{"compound": "bilayer of GaSe-type Ga2SSe (Se-Ga-Ga-S from the bottom) on GaSe sliding from AbbA BaaB to AbbA CbbC stacking", "system": "sites labeled bottom to top, uppercase for anions and lowercase for cations, strained to the same lattice parameter", "method": "DFT-LDA", "remark": "not checked against measurements", "peak interlayer shear stress (out of AbbA BaaB stacking) [MPa]": 280}
{"compound": "an antiparallel bilayer of HfS2 sliding from AbC AcB to AbC BaC stacking", "system": "under a vertical pressure of 1 GPa, sites lettered from the bottom, anions in capitals", "method": "rev-vdW-DF2", "remark": "not checked against measurements", "peak shear stress between the layers [MPa]": 367}
{"compound": "antiparallel bilayer of CdI2-type ZnCl2 on PtS2 sliding from AbC AcB to AbC BaC stacking", "system": "sites labeled bottom to top, uppercase for anions and lowercase for cations, strained to the same lattice parameter", "method": "r2SCAN+rVV10", "remark": "not checked against measurements; rough, as the fitted sliding curve is poor; the shear stress is rough", "peak interlayer shear stress out of AbC BaC stacking [MPa]": 290}
{"compound": "an antiparallel bilayer of CdI2-type ZnBr2 on ZrS2 sliding from AbC AcB to AbC BaC stacking", "system": "sites lettered from the bottom, anions in capitals, strained to a common lattice", "method": "r2SCAN+rVV10", "remark": "not checked against measurements; the shear stress is rough", "peak interlayer shear stress out of AbC AcB stacking [MPa]": 297}
{"compound": "sliding parallel WSi2N4 bilayer, from AbBcBbA BcCaCcB to AbBcBbA CaAbAaC stacking", "system": "stacking listed bottom to top, anions in uppercase", "method": "optB86b-vdW", "remark": "not checked against measurements", "peak shear stress between the layers [MPa]": 481}